Calculated properties

Formula; Case; Functional; Remark; Shortest bond length Ru-Al [Å]; Longest bond length Ru-Al [Å]; Shortest bond length Ru-Ru [Å]; Longest bond length Ru-Ru [Å]; Bond length Ru-C (to the adsorbate) [Å]; Bond length Ru-O (to the adsorbate) [Å]
clean RuAl(110); "surface Ru atom (bonded to 6 Al and 4 Ru, and to C and O of the adsorbate; 0.1 Å above the adsorbate-free surface's top heavy atom; one of 3 alike) beside intact adsorbed tricarbonyl(2,3-dimethylbutadiene)ruthenium, adsorbed at an areal density of 1.00/nm²"; r2SCAN+rVV10; at best metastable, as a reacted form is lower; 2.57; 2.66; 2.92; 3.04; 2.17; 2.22